Simulation summary

Calculations on GeNbTi (P4/nmm) with r2SCAN meta-GGA yield a 300 K lattice-scattering resistivity in the basal plane of 16.97 micro-ohm cm, a c-axis electron-phonon resistivity at 300 K of 48.10 micro-ohm cm, an electron-phonon coupling strength λ of 0.320 and an electron mean free path λ (300 K) of 6.226 nm.

With EAM (force field), we obtain for CoNi2 (I4/mmm) (+0.5% (001) biaxial strain) (remark: without LO-TO splitting) an ω_max(Γ) of 263 cm⁻¹.

With r2SCAN+D4, we obtain for H2INa (P21/m) a V/N of 24.0 Å³ per atom.

With DFT (PBEsol), we obtain for Hf2InN (R3m) a room-temperature resistivity of 23.0 micro-ohm cm.

With PBEsol+DMFT, we obtain for K2O6RuTi (Amm2) a largest persistent d-electron local moment in the paramagnet of 0.301 μ_B, an instantaneous d-shell moment (maximum over sites) of 1.690 μ_B and a ratio of the quasiparticle effective mass to the band mass of 1.285.

With HSE06 hybrid DFT, we obtain for GdGe2LiPt (I-4m2) a density of states within about 0.2 eV of the Fermi energy of 0.280 states/eV per atom, a DOS spin polarization near EF of -11.76 % and a largest single-site spin moment (m_max) of 7.129 μ_B.

With PET-MAD-S 1.6 (machine-learned potential), we obtain for Mo3Ti5 (P4/mmm) a VRH shear modulus G of 21.35 GPa, an aggregate Young's modulus Y (VRH) of 60.88 GPa, an elastic stiffness c11 of 191.3 GPa, an elastic stiffness c12 of 137.9 GPa, an elastic stiffness c13 of 105.4 GPa and an elastic stiffness c33 of 162.1 GPa.

With DFT (PBEsol), we obtain for As2B4NP (Pm) a frequency of the lowest Γ-point optical mode (negative values denote imaginary frequencies) of 14.20 cm⁻¹.